Compound & Case & Theory & Remark & Stable charge state at the VBM of 4H-SiC [e] & q at EF = E_CBM (4H-SiC) [e] \\
\hline
a Si dangling bond (backed by three C) with added O near the interface of SiO2 on the polar faces of 4H-SiC (model 3) & 0.7 Å into the 4H-SiC from interface 1, the Si face, (0001), of 4H-SiC against SiO2 & DFT (r2SCAN) & one site in one model; shallow levels aren't counted; a lower structure may be missing & 0.00 & -1 \\